{"formula": "Mg2Zn2SiGeO8", "sg": "Cm", "xc": "PBEsol", "enthalpy of mixing ΔH_mix from the Cm end members MgZnSiO₄ and MgZnGeO₄ [meV atom⁻¹]": -0.081}